Calculated properties

1. Pt2 S7 Se3 Sn3 (P3m1, #156): PET-MAD-S 1.6+D3(BJ) (machine-learned potential) minimum optical phonon frequency ω_min at the Γ point (imaginary modes negative) 15.90 cm^-1
2. Bi3 S2 Sb2 (C2/m, #12): PET-OMAD-S (machine-learned potential) minimum optical phonon frequency ω_min at the Γ point (imaginary modes negative) 10.78 cm^-1
3. B1 In5 P3 Sb3 (P3m1, #156): DFT (PBEsol) minimum optical phonon frequency ω_min at the Γ point (imaginary modes negative) 24.46 cm^-1
4. InAl7P2As6 (Pm): PET-OMAD-S (machine-learned potential) minimum optical phonon frequency ω_min at the Γ point (imaginary modes negative) 47.91 cm^-1
5. Co2 La6 Ni1 (P-31m, #162): SevenNet-0 (machine-learned potential) (remark: doubtful: it relaxed to a cell whose proportions differ from the given one's by over 8%) minimum optical phonon frequency ω_min at the Γ point (imaginary modes negative) -31.63 cm^-1
6. HfZrPtS3Se3 (Cm): PET-OMAD-S+D3(BJ) (machine-learned potential) minimum optical phonon frequency ω_min at the Γ point (imaginary modes negative) 48.61 cm^-1
7. Al1 Cu2 Ga4 In1 La2 (Pmm2, #25): DFT (PBEsol) minimum optical phonon frequency ω_min at the Γ point (imaginary modes negative) 65.53 cm^-1
8. Cr1 O8 Rb1 S2 (P-3, #147): DFT (PBEsol) minimum optical phonon frequency ω_min at the Γ point (imaginary modes negative) 70.42 cm^-1
9. Al1 La1 Pd1 (Pnma, #62): PET-OMat-S (machine-learned potential) minimum optical phonon frequency ω_min at the Γ point (imaginary modes negative) 55.26 cm^-1
10. Cd1 S5 Sn4 (I4/mmm, #139): PET-MAD-S 1.6 (machine-learned potential) minimum optical phonon frequency ω_min at the Γ point (imaginary modes negative) -112.4 cm^-1
11. Ca2 In2 Zn1 (C2/m, #12): DFT (PBEsol) minimum optical phonon frequency ω_min at the Γ point (imaginary modes negative) 53.13 cm^-1
12. Pt1 Pu1 (R-3m, #166): DFT (PBEsol) (remark: not the ground state) minimum optical phonon frequency ω_min at the Γ point (imaginary modes negative) 54.59 cm^-1
13. Fe4 V1 W1 (F-43m, #216): PET-OMat-S (machine-learned potential) minimum optical phonon frequency ω_min at the Γ point (imaginary modes negative) 94.61 cm^-1
14. Li1 Mg1 Ni1 Pb1 (F-43m, #216): DFT (r2SCAN) minimum optical phonon frequency ω_min at the Γ point (imaginary modes negative) 122.2 cm^-1
15. Ge1 Li1 Lu1 Pd1 (F-43m, #216): DFT (r2SCAN) minimum optical phonon frequency ω_min at the Γ point (imaginary modes negative) 141.2 cm^-1
16. AlB2-type tantalum diboride: DFT (r2SCAN) minimum optical phonon frequency ω_min at the Γ point (imaginary modes negative) 405.5 cm^-1
17. elemental chlorine (Cmce, #64), under an applied pressure of 1.5 GPa: r2SCAN+D3(BJ) minimum optical phonon frequency ω_min at the Γ point (imaginary modes negative) 58.10 cm^-1
18. C3 Ta2 Zr2 (C2/m, #12): MACE-MPA-0 (machine-learned potential) minimum optical phonon frequency ω_min at the Γ point (imaginary modes negative) 117.8 cm^-1
19. Al1 Pd1 Sr2 (R3m, #160): hybrid DFT (HSE06) minimum optical phonon frequency ω_min at the Γ point (imaginary modes negative) 64.30 cm^-1
20. B1 Fe5 Ge2 (I4/mcm, #140): DFT (PBEsol) minimum optical phonon frequency ω_min at the Γ point (imaginary modes negative) -131.4 cm^-1
21. N1 P1 Ti3 (I4/mcm, #140): MACE-MPA-0 (machine-learned potential) minimum optical phonon frequency ω_min at the Γ point (imaginary modes negative) -80.72 cm^-1
22. Bi1 C2 Pb3 Y8 (Amm2, #38): DFT (PBEsol) minimum optical phonon frequency ω_min at the Γ point (imaginary modes negative) 63.23 cm^-1
23. Fe1 W3 (Fm-3m, #225): PET-OMat-S (machine-learned potential) minimum optical phonon frequency ω_min at the Γ point (imaginary modes negative) 129.7 cm^-1
24. ThSnS3 (P21/m): DFT (PBEsol) minimum optical phonon frequency ω_min at the Γ point (imaginary modes negative) 43.60 cm^-1